DFT results

Mg3W2Al18 (space group Fd-3m)
functional: r²SCAN
wavelength of the dip in reflectivity: 490 nm
reflectivity at the bottom of the spectral dip: 64 %

HfPdPtAl (space group F-43m, no. 216)
functional: r²SCAN
wavelength of the dip in reflectivity: 400 nm
reflectivity at the bottom of the spectral dip: 27 %

Y10Ge3Sb3 (space group P-62m)
functional: r²SCAN
wavelength of the dip in reflectivity: 520 nm
reflectivity at the bottom of the spectral dip: 38 %

rutile MoO2 (space group P42/mnm)
functional: r²SCAN+U
wavelength of the dip in reflectivity: 480 nm
reflectivity at the bottom of the spectral dip: 8 %

Nb2NiAu (space group P4/mmm, no. 123)
functional: r²SCAN
wavelength of the dip in reflectivity: 480 nm
reflectivity at the bottom of the spectral dip: 52 %

BiInS2 (space group R-3m, no. 166)
functional: r²SCAN+rVV10
wavelength of the dip in reflectivity: 720 nm
reflectivity at the bottom of the spectral dip: 18 %

Li4CoH6 (space group P4/mnc)
functional: r²SCAN
wavelength of the dip in reflectivity: 530 nm
reflectivity at the bottom of the spectral dip: 1 %

LaAg4Al8 (space group I4/mmm, no. 139)
functional: r²SCAN
wavelength of the dip in reflectivity: 520 nm
reflectivity at the bottom of the spectral dip: 65 %

V2FeCo9 (space group P4/mmm, no. 123)
functional: r²SCAN
wavelength of the dip in reflectivity: 480 nm
reflectivity at the bottom of the spectral dip: 60 %

Ti6VRh5 (space group Immm, no. 71)
functional: r²SCAN
wavelength of the dip in reflectivity: 440 nm
reflectivity at the bottom of the spectral dip: 45 %

CeCoPH (space group P4/nmm)
functional: r²SCAN
wavelength of the dip in reflectivity: 700 nm
reflectivity at the bottom of the spectral dip: 46 %

BaPtGa6 (space group P4/mmm, no. 123)
functional: r²SCAN
wavelength of the dip in reflectivity: 490 nm
reflectivity at the bottom of the spectral dip: 51 %